Computed values

crystal, space group, system, theory, "defect's donor level, below the conduction-band bottom [eV]", "defect's deepest level, from the nearer band edge [eV]"
NaSr₃GaAs₂Te₂, #14, missing tellurium atom, "r²SCAN+rVV10, against HSE06's band edges", 0.26, 0.74